First-principles data

formula & space group & case & theory & remark & result \\
\hline
SrPt2GaGe & P4/nmm & neutral Ga interstitial, 30-atom cell & optB88-vdW & - & density of states within about 0.4 eV of the Fermi energy 0.452 states/eV per atom \\
Rh-Ru-Ni compound RhRu₃Ni₂ & Pm & - & HSE06 & doubtful: a missing or small moment may come from starting with too little spin, or none & density of states within about 0.4 eV of the Fermi energy 0.821 states/eV per atom \\
calcium magnesium copper arsenide Ca₂MgCu₃As₄ & C222 & - & r2SCAN & - & density of states within about 0.4 eV of the Fermi energy 0.115 states/eV per atom \\
strontium manganese iron oxide Sr₂MnFeO₆ & P4/mmm & - & LDA & - & density of states within about 0.4 eV of the Fermi energy 0.450 states/eV per atom; near-EF spin polarization 36.29 %; highest spin moment of any atom 2.659 Bohr magnetons \\